Calculated properties

reaction of [Ga(H2O)6]³⁺ with CHN4⁻ in water to give [Ga(CHN4)(H2O)5]²⁺ and H2O, ligand, in any protonation state: tetrazolate
functional: DLPNO-CCSD(T)/CBS//B3LYP-D4 plus ωB97M-V/SMD solvation with no outer waters
remark: the same calculation in ωB97M-V/SMD missed its lab check; the method's mean absolute error on like measurements is 9.5 log units
log10 of the binding constant at 25 °C: 9.9

the aqueous equilibrium [Co(H2O)6]²⁺ + C2H3N4⁻ ⇌ [Co(C2H3N4)(H2O)5]⁺ + H2O, ligand, in any protonation state: 3-amino-1,2,4-triazole
functional: ωB97M-V/SMD//B3LYP-D4 with no outer waters
remark: this method missed its lab check; the method's mean absolute error on like measurements is 8.1 log units
log10 of the binding constant at 25 °C: 9.7
standard Gibbs energy of reaction at 25 °C: -55.3 kJ/mol

the aqueous equilibrium [Ni(H3SiO4)(H2O)5]⁺ + H3SiO4⁻ ⇌ [Ni(H3SiO4)2(H2O)4] + H2O, ligand, in any protonation state: silicate
functional: PBE0-D3(BJ)/SMD//B3LYP-D4 with 12 explicit outer waters
remark: the same calculation in ωB97M-V/SMD missed its lab check; the method's mean absolute error on like measurements is 2.2 log units
log10 of the binding constant at 25 °C: 0.9

aqueous-phase ligand exchange equilibrium [Ru(NH2OH)(H2O)5]³⁺ + NH2OH ⇄ [Ru(NH2OH)2(H2O)4]³⁺ + H2O, ligand, in any protonation state: hydroxylamine
functional: PBE0-D3(BJ)/SMD//B3LYP-D4 with 12 explicit outer waters
remark: the same calculation in ωB97M-V/SMD missed its lab check; the method's mean absolute error on like measurements is 2.2 log units
log10 of the binding constant at 25 °C: 7.5

aqueous-phase ligand exchange equilibrium [Ru(H2O)6]³⁺ + NH3 ⇄ [Ru(NH3)(H2O)5]³⁺ + H2O
functional: PBE0-D3(BJ)/SMD//B3LYP-D4 with 12 explicit outer waters
remark: the same calculation in ωB97M-V/SMD missed its lab check; the method's mean absolute error on like measurements is 2.2 log units
log10 of the binding constant at 25 °C: 10.8

displacement of 2 H2O from aqueous [In(C2H7NO)(H2O)4]³⁺ by one C2H7NO to form [In(C2H7NO)2(H2O)2]³⁺, ligand, in any protonation state: ethanolamine
functional: r²SCAN-D4/SMD//B3LYP-D4 with 12 explicit outer waters
remark: the same calculation in ωB97M-V/SMD missed its lab check; the method's mean absolute error on like measurements is 1.9 log units; a structure keeps a stray imaginary mode
log10 of the binding constant at 25 °C: 2.9

reaction of [Co(H2O)6]³⁺ with H3SiO4⁻ in water to give [Co(H3SiO4)(H2O)5]²⁺ and H2O, ligand, in any protonation state: silicate
functional: ωB97M-V/SMD//B3LYP-D4 with 12 explicit outer waters plus a DLPNO-CCSD(T) correction found without them
remark: the same calculation in ωB97M-V/SMD missed its lab check; the method's mean absolute error on like measurements is 2.3 log units
log10 of the binding constant at 25 °C: 8.1

displacement of 3 H2O from aqueous [In(H2O)6]³⁺ by one C4H13N3 to form [In(C4H13N3)(H2O)3]³⁺, ligand, in any protonation state: diethylenetriamine
functional: ωB97M-V/C-PCM//B3LYP-D4 with no outer waters
remark: the same calculation in ωB97M-V/SMD missed its lab check
log10 of the binding constant at 25 °C: 32.9